Calculated properties

- Cu4O4Sc2SeTe3Y2 (I4mm, tetragonal): r2SCAN meta-GGA CBM effective mass 1.18 m_0